antiparallel bilayer of MoS2 in AbA BaB stacking, bottom-up stacking notation, uppercase anions by DFT-LDA (remark: not checked against measurements) -> vacuum-aligned VBM (upper-side vacuum) -5.650 eV, CB edge position vs. top vacuum level -4.480 eV
4-layer WSe2 film with an AbA/BcB/AbA/BaB stacking sequence, bottom-up stacking notation, uppercase anions by rev-vdW-DF2 (remark: not checked against measurements) -> vacuum-aligned VBM (upper-side vacuum) -5.078 eV, CB edge position vs. top vacuum level -3.997 eV
a 5-layer stack of BN in Ab Bc Ab Ca Ab stacking, sites lettered from the bottom, anions in capitals by optB86b-vdW (remark: not checked against measurements) -> vacuum-aligned VBM (upper-side vacuum) -5.916 eV, CB edge position vs. top vacuum level -1.723 eV
4L WS2 (AbA/CaC/AbA/BaB), bottom-up stacking notation, uppercase anions by r2SCAN+rVV10 (remark: not checked against measurements) -> energy of the valence band top at the Gamma point measured from the vacuum level above -5.370 eV, layer 1 contribution to the VBM (layers counted from the bottom) 10 %, layer 2 contribution to the VBM (layers counted from the bottom) 36 %, layer 3 contribution to the VBM (layers counted from the bottom) 43 %, layer 4 contribution to the VBM (layers counted from the bottom) 12 %, E_C − E_vac,top at 0.53 of the Γ→K path -4.070 eV
ML α-In2Se3, under +1% biaxial strain, relaxed from a polar initial structure, fourfold-coordinated metal at the bottom and sixfold-coordinated metal on top by r2SCAN meta-GGA (remark: not checked against measurements) -> vacuum-aligned VBM (upper-side vacuum) -6.762 eV, CB edge position vs. top vacuum level -5.611 eV
antiparallel bilayer of MoSe2 in AbA CbC stacking, bottom-up stacking notation, uppercase anions by DFT-LDA (remark: not checked against measurements) -> vacuum-aligned VBM (upper-side vacuum) -5.408 eV, CB edge position vs. top vacuum level -4.167 eV
stack of MoSe2, WSe2 and WSe2 (bottom to top) in AbA CaC BcB stacking, stacking listed bottom to top, anions in uppercase, layers strained to a common in-plane lattice constant by r2SCAN+rVV10 (remark: not checked against measurements) -> energy of the valence band top at the Gamma point measured from the vacuum level above -5.094 eV, layer 1 contribution to the VBM (layers counted from the bottom) 18 %, layer 2 contribution to the VBM (layers counted from the bottom) 62 %, layer 3 contribution to the VBM (layers counted from the bottom) 20 %, E_C(K) − E_vac,top -3.876 eV, CBM weight on layer 1 from the bottom 100 %
3L MoS2/WS2/WS2 (bottom → top, AbA CaC AbA), stacking listed bottom to top, anions in uppercase, layers strained to a common in-plane lattice constant by DFT-LDA (remark: not checked against measurements) -> vacuum-aligned VBM (upper-side vacuum) -5.412 eV, CB edge position vs. top vacuum level -4.364 eV